Calculated properties

[r2SCAN+SOC] SrYCuSeS2 [Cmcm, orthorhombic]: valence spin splitting = 0.00 meV, valence spin splitting coefficient α = 0.00 eV Å, conduction spin splitting = 0.00 meV, conduction spin splitting coefficient α = 0.00 eV Å
[r2SCAN+rVV10 shifted to the HSE06 gap] C15H17N3O4S [P21]: onset of direct absorption at 1 per μm = 3.91 eV, calculated onset above band gap = 0.01 eV, onset of direct absorption at 10 per μm = 5.16 eV, direct absorption at 589 nm = 0.00 per μm, efficiency of an ideal solar cell 0.5 μm thick by direct absorption = 0.1 %
[r2SCAN+rVV10] CsRb3Ag2P2 [Pm]: formation energy = -0.41 eV/atom
[DFT (r2SCAN)] Hf2CuGe2 [C2/m]: formation energy = -0.59 eV/atom